IrSnTe (P21/c) by PBEsol → cell volume per atom 22.3 Å^3/atom
triclinic Al5GaAs5Se (P1, No. 1) by PBEsol → heat of formation -0.28 eV per atom